crystal; symmetry; case; theory; nearest-neighbour distance of W in the bulk, charge state +1 [Å]; Lowdin charge of W, bulk defect in charge state +1 [e]; Hirshfeld magnetic moment of W in the bulk in charge state +1 [Bohr magnetons]
SiC; P63mc; W on Si's site at the Si core of the basal 90° Shockley partial, 4H polytype, Burgers vector 1/3⟨1-100⟩, line along ⟨11-20⟩, glide plane (0001), core structure: glide set, with the double-period reconstruction, one defect per 12.3 Å of line; r²SCAN; 1.98; 1.18; 0.67